r2SCAN+rVV10 predicts that one Ne atom in amorphous phase of TiSi2O6 (site of lowest insertion energy in one supercell, nearest atom of the unperturbed glass 3.03 Å from its center, tightest contact Ne–O 3.03 Å, thermal motion neglected) (remark: a learned potential made the glass) has a guest harm. vib. freq. (highest, glass fixed) of 70 1/cm and a rigid-host harmonic frequency ω of guest mode 2 (in descending order of frequency) of 30 1/cm.
r2SCAN+rVV10 gives one N2 molecule in amorphous phase of CaMgSi2O6 (site of lowest insertion energy in one supercell, nearest atom of the unperturbed glass 2.45 Å from its center, tightest contact N–O 2.63 Å, thermal motion neglected) (remark: a learned potential made the glass) a guest harm. vib. freq. (highest, glass fixed) of 2470 1/cm, a rigid-host harmonic frequency ω of guest mode 2 (in descending order of frequency) of 240 1/cm, a 3rd highest harmonic vibrational wavenumber of the guest in the rigid glass of 230 1/cm, a 4th highest harmonic frequency of the guest (host atoms fixed) of 170 1/cm, a 5th highest harmonic frequency of the guest (host atoms fixed) of 120 1/cm and a 6th highest harmonic frequency of the guest (host atoms fixed) of 90 1/cm.
r2SCAN+rVV10 predicts that one triplet O2 molecule in amorphous phase of Al2O3 (single-cell bottleneck, center-to-nearest-atom distance 1.2 Å in the pristine glass, closest approach 2.02 Å between O and Al, evaluated at the transition state) (remark: a learned potential made the glass; bonds of the glass change; the search can miss sites where the gas takes an electron or reacts; for the intact gas, which may also react with the glass; what the saddle joins is unconfirmed; the barrier is only a lower bound for its path; the gas is partly an ion, which semilocal DFT favours; some of the gas's spin passes to the glass; a lower path may be missing) has a guest harm. vib. freq. (highest, glass fixed) of 1150 1/cm, a rigid-host harmonic frequency ω of guest mode 2 (in descending order of frequency) of 460 1/cm, a 3rd highest harmonic vibrational wavenumber of the guest in the rigid glass of 380 1/cm, a 4th highest harmonic frequency of the guest (host atoms fixed) of 260 1/cm and a 5th highest harmonic frequency of the guest (host atoms fixed) of 210 1/cm.
r2SCAN+rVV10 gives one HCl molecule in amorphous phase of GeSe2 (site of lowest insertion energy in one supercell, nearest atom of the unperturbed glass 3.35 Å from its center, tightest contact H–Se 2.35 Å, thermal motion neglected) (remark: a learned potential made the glass) a guest harm. vib. freq. (highest, glass fixed) of 2520 1/cm, a rigid-host harmonic frequency ω of guest mode 2 (in descending order of frequency) of 380 1/cm, a 3rd highest harmonic vibrational wavenumber of the guest in the rigid glass of 320 1/cm, a 4th highest harmonic frequency of the guest (host atoms fixed) of 100 1/cm, a 5th highest harmonic frequency of the guest (host atoms fixed) of 100 1/cm and a 6th highest harmonic frequency of the guest (host atoms fixed) of 60 1/cm.
r2SCAN+rVV10 predicts that one triplet O2 molecule in amorphous phase of MgAl2O4 (most stable site in a single supercell, center 2.22 Å from the nearest unperturbed host atom, shortest guest–host distance d(O–O) = 2.44 Å, static) (remark: a learned potential made the glass; the search can miss sites where the gas takes an electron or reacts) has a guest harm. vib. freq. (highest, glass fixed) of 1520 1/cm, a rigid-host harmonic frequency ω of guest mode 2 (in descending order of frequency) of 290 1/cm, a 3rd highest harmonic vibrational wavenumber of the guest in the rigid glass of 250 1/cm, a 4th highest harmonic frequency of the guest (host atoms fixed) of 220 1/cm, a 5th highest harmonic frequency of the guest (host atoms fixed) of 150 1/cm and a 6th highest harmonic frequency of the guest (host atoms fixed) of 150 1/cm.
r2SCAN+rVV10 predicts that one H2O molecule in amorphous phase of Na2Si2O5 (site of lowest insertion energy in one supercell, nearest atom of the unperturbed glass 2.34 Å from its center, tightest contact H–O 1.58 Å, thermal motion neglected) (remark: a learned potential made the glass; for the intact gas, which may also react with the glass) has a guest harm. vib. freq. (highest, glass fixed) of 3120 1/cm, a rigid-host harmonic frequency ω of guest mode 2 (in descending order of frequency) of 2910 1/cm, a 3rd highest harmonic vibrational wavenumber of the guest in the rigid glass of 1590 1/cm, a 4th highest harmonic frequency of the guest (host atoms fixed) of 1100 1/cm, a 5th highest harmonic frequency of the guest (host atoms fixed) of 1020 1/cm and a 6th highest harmonic frequency of the guest (host atoms fixed) of 770 1/cm.
r2SCAN+rVV10 predicts that one H2 molecule in amorphous La2Si2O7 (at one cell's bottleneck, in a ring of 2 La, 3 Si and 5 O atoms, centred 0.85 Å from the nearest atom of the undisturbed glass, closest contact H to O 2.03 Å, at the transition state) (remark: a learned potential made the glass; bonds of the glass change) has a guest harm. vib. freq. (highest, glass fixed) of 4130 1/cm, a rigid-host harmonic frequency ω of guest mode 2 (in descending order of frequency) of 1000 1/cm, a 3rd highest harmonic vibrational wavenumber of the guest in the rigid glass of 870 1/cm, a 4th highest harmonic frequency of the guest (host atoms fixed) of 600 1/cm and a 5th highest harmonic frequency of the guest (host atoms fixed) of 490 1/cm.
r2SCAN+rVV10 gives one N2 molecule in amorphous Ga2O3 (at one cell's bottleneck, in a ring of 5 Ga and 5 O atoms, centred 1.68 Å from the nearest atom of the undisturbed glass, closest contact N to O 2.17 Å, at the transition state) (remark: a learned potential made the glass; for the intact gas, which may also react with the glass; a lower path may be missing) a guest harm. vib. freq. (highest, glass fixed) of 2340 1/cm, a rigid-host harmonic frequency ω of guest mode 2 (in descending order of frequency) of 420 1/cm, a 3rd highest harmonic vibrational wavenumber of the guest in the rigid glass of 390 1/cm, a 4th highest harmonic frequency of the guest (host atoms fixed) of 350 1/cm and a 5th highest harmonic frequency of the guest (host atoms fixed) of 270 1/cm.
r2SCAN+rVV10 predicts that one NH3 molecule in amorphous As2Se3 (at one cell's lowest site, centred 2.2 Å from the nearest atom of the undisturbed glass, closest contact N to As 2.38 Å, at rest) (remark: a learned potential made the glass; counted from a lower form of the glass) has a guest harm. vib. freq. (highest, glass fixed) of 3520 1/cm, a rigid-host harmonic frequency ω of guest mode 2 (in descending order of frequency) of 3510 1/cm, a 3rd highest harmonic vibrational wavenumber of the guest in the rigid glass of 3390 1/cm, a 4th highest harmonic frequency of the guest (host atoms fixed) of 1600 1/cm, a 5th highest harmonic frequency of the guest (host atoms fixed) of 1580 1/cm and a 6th highest harmonic frequency of the guest (host atoms fixed) of 1140 1/cm.
r2SCAN+rVV10 predicts that one N2 molecule in amorphous phase of WO3 (single-cell bottleneck, center-to-nearest-atom distance 2.89 Å in the pristine glass, closest approach 3.00 Å between N and O, evaluated at the transition state) (remark: a learned potential made the glass; its cells are open ones, with large voids; what the saddle joins is unconfirmed; a lower path may be missing; the top is approximate, as no saddle converged) has a guest harm. vib. freq. (highest, glass fixed) of 2500 1/cm, a rigid-host harmonic frequency ω of guest mode 2 (in descending order of frequency) of 110 1/cm, a 3rd highest harmonic vibrational wavenumber of the guest in the rigid glass of 90 1/cm and a 4th highest harmonic frequency of the guest (host atoms fixed) of 40 1/cm.
r2SCAN+rVV10 predicts that one triplet O2 molecule in amorphous phase of GeS2 (site of lowest insertion energy in one supercell, nearest atom of the unperturbed glass 3.28 Å from its center, tightest contact O–Ge 3.02 Å, thermal motion neglected) (remark: a learned potential made the glass; the search can miss sites where the gas takes an electron or reacts) has a guest harm. vib. freq. (highest, glass fixed) of 1600 1/cm, a rigid-host harmonic frequency ω of guest mode 2 (in descending order of frequency) of 100 1/cm, a 3rd highest harmonic vibrational wavenumber of the guest in the rigid glass of 100 1/cm, a 4th highest harmonic frequency of the guest (host atoms fixed) of 90 1/cm, a 5th highest harmonic frequency of the guest (host atoms fixed) of 60 1/cm and a 6th highest harmonic frequency of the guest (host atoms fixed) of 60 1/cm.
r2SCAN+rVV10 gives one H2 molecule in amorphous GeO2 (at one cell's bottleneck, in a ring of 8 Ge and 8 O atoms, centred 2.21 Å from the nearest atom of the undisturbed glass, closest contact H to O 2.07 Å, at the transition state) (remark: a learned potential made the glass) a guest harm. vib. freq. (highest, glass fixed) of 4400 1/cm, a rigid-host harmonic frequency ω of guest mode 2 (in descending order of frequency) of 610 1/cm, a 3rd highest harmonic vibrational wavenumber of the guest in the rigid glass of 530 1/cm, a 4th highest harmonic frequency of the guest (host atoms fixed) of 470 1/cm and a 5th highest harmonic frequency of the guest (host atoms fixed) of 320 1/cm.